Q: What does r2SCAN+rVV10 give for the ligand transfer O* + NbF5 → O-NbF4* + F*, which hands F to a top Zn atom (originally bonded to 3 O) on adsorbate-free wurtzite ZnO(10-10) (surface unit cell of 1.34 nm²) (remark: not checked against measurements; a higher saddle may lie on the way)?
A: The activation barrier relative to the adsorbed state is 0.59 eV, the TS energy relative to separated reactants is -2.44 eV and the activation energy of the reverse reaction is 0.25 eV.

Q: What does PBE0-D3(BJ) on r2SCAN+rVV10 geometries give for the reaction Si-O + NH3 → Si-NH2 + H-O of one molecule with one Si-O bond in a-SiO2 (one scissile bond of 1.63 Å selected for a low-lying transition state, with 4 O around the target Si and 2 Si around the leaving O, whose other bond is at 143° to it) (remark: barely checked against measurements; a learned potential made the glass; other bonds change too; probably about 0.2 eV too low, to judge by coupled cluster on molecules; includes the molecule's move from another atom, where it may react more easily)?
A: The activation energy relative to the molecule's lowest-energy state next to the bond is 0.96 eV.

Q: What does RPBE//r2SCAN+rVV10 give for the reaction Si2H6(g) → SiH3* + SiH3* (dissociative adsorption; the two halves go to the two atoms of one dimer) at whichever two nearby dimer atoms give the lowest path (bare Ge and bare Ge) on 2×1 reconstruction of the clean Ge(001) surface (surface cell area 2.56 nm²) (remark: r2SCAN+rVV10 missed its lab check on barriers; a lower path may exist)?
A: The activation barrier relative to the adsorbed state is 0.72 eV, the transition state energy with respect to the isolated reactants is 1.11 eV, the activation energy of the reverse reaction is 2.15 eV and the overall energy barrier (largest rise from any state to a later one) is 1.11 eV.

Q: What does RPBE//r2SCAN+rVV10 give for the reaction O-Zr(C5H5)(NMe2)2* + O3 → O-Zr(NMe2)2(C5H5O3)* (oxidant's insertion; following O-H* + ZrCp(NMe2)3 → O-Zr(C5H5)(NMe2)2* + HNMe2; the grafted Zr is bonded to two O of the surface) on hydroxylated monoclinic ZrO2(-111), with 4.5 bridging OH per nm² (1.33 nm² cell) (remark: not checked against measurements; a higher saddle may lie on the way; an electron probably moves on adsorption; one determinant describes ozone poorly; the surface has already gained unpaired spins)?
A: The activation barrier relative to the adsorbed state is 0.73 eV.